[HSE06@PBE] SnGeSSe in Pmc2₁, two-dimensional crystal, 2 layers (remark: doubtful): electron affinity = 3.8 eV